Calculations on the (100) surface of RbHS in Cmcm (12.2 Å film) with BLYP yield a CBM depth below vacuum of 1.21 eV.
Calculations on the (11-20) surface of HgZn2S2Se in P3m1 (4.0 Å film) with HISS+SOC yield a CBM depth below vacuum of 3.42 eV.
With SG4, we obtain for orthorhombic LaO2(100) in Immm (11.1-Å-thick slab) a CBM depth below vacuum of 1.81 eV.
Calculations on monoclinic K2CdSbH(100) in P21/m (21.2-Å-thick slab) with LAK yield a CBM depth below vacuum of 1.00 eV.
With r2SCAN+rVV10, we obtain for a 2D sheet of monoclinic CaPb2Br6 in C2/m (2-layer) a CBM depth below vacuum of 3.58 eV.
Calculations on a thin film exposing the (10-10) face of Na3Ba3AsSb2 (ca. 7 Å thick, in the ordered crystal's own setting) with DFT (PBEsol) yield a CBM depth below vacuum of 2.64 eV.
Calculations on the (001) face of lisiguangite (CuPtBiS3) (18.7-Å-thick slab) with hybrid DFT (HSE06) yield a CBM depth below vacuum of 3.97 eV.
Calculations on the (110) surface of CuInS2 in Pnma (9.2 Å film) with hybrid DFT (HSE06) yield a CBM depth below vacuum of 4.54 eV. Experimentally, CuInS2 (chalcopyrite, I-42d) has an electron affinity of 4.04 eV.
Calculations on orthorhombic InGaPSb(100) in Pmm2 (10.5-Å-thick slab) with sX-LDA yield a CBM depth below vacuum of 4.17 eV.
Calculations on a 2D sheet of monoclinic TiS2I2 in C2/m (3-layer) with r2SCAN+D3(BJ) yield a CBM depth below vacuum of 5.09 eV.
Calculations on a 2D sheet of monoclinic Sb6S4Te5 in C2/m (1-layer) with DFT (r2SCAN) yield a CBM depth below vacuum of 4.59 eV.
Calculations on the (11-20) surface of SrCa2N2 in P-3m1 (5.9 Å film) with DFT (PBEsol) yield a CBM depth below vacuum of 2.37 eV.
With DFT (r2SCAN), we obtain for rhombohedral Pb4SnS5(11-20) in R-3m (8.3-Å-thick slab) a CBM depth below vacuum of 3.22 eV.
With optB86b-vdW, we obtain for tetragonal MgAg2GeSe4(100) in I-4 (14.8-Å-thick slab) a CBM depth below vacuum of 5.19 eV.
With DFT (PBEsol), we obtain for tetragonal SrCaTe4(100) in P4/nbm (13.7-Å-thick slab) a CBM depth below vacuum of 3.84 eV.
With rSCAN, we obtain for a 2D sheet of orthorhombic C2N2H5Cl in Cmc21 (2-layer) (remark: doubtful) a CBM depth below vacuum of 3.10 eV.
Calculations on monoclinic Mg2TaN3(110) in C2/c (9.9-Å-thick slab) with r2SCAN+SOC yield a CBM depth below vacuum of 2.13 eV.
Calculations on hexagonal KBaSb(11-20) in P63/mmc (11.9-Å-thick slab) with WC yield a CBM depth below vacuum of 2.35 eV.
With DFT (PBEsol), we obtain for trirutile NiSb2O6(100) (4.7-Å-thick slab) a CBM depth below vacuum of 6.35 eV.
Calculations on tetragonal SrGaAlSe4(100) in P4/nbm (15.3-Å-thick slab) with r2SCAN+D3(BJ)-ATM yield a CBM depth below vacuum of 3.84 eV.
With TASK, we obtain for trigonal Ac2S2Te(11-20) in P-3m1 (9.7-Å-thick slab) a CBM depth below vacuum of 1.08 eV.
With HISS, we obtain for the (100) surface of Al3AsSb2 in I-4m2 (8.5 Å film) a CBM depth below vacuum of 4.01 eV.
With DFT-LDA, we obtain for the (11-20) surface of RbGaPH in P3m1 (3.9 Å film) a CBM depth below vacuum of 1.36 eV.
With HSE06@PBE, we obtain for a sheet of SnGeSSe in P21/m (2 layers) a CBM depth below vacuum of 3.69 eV.